DFT results

formula, space group, functional, result
Pt3Ge, C2/m, MACE-MPA-0 (machine-learned potential), average volume per atom 16 Å3/atom
Sn3Ge5, Cm, DFT (PBE), electronic density of states near the Fermi level (within about 0.2 eV) 0.176 states/eV per atom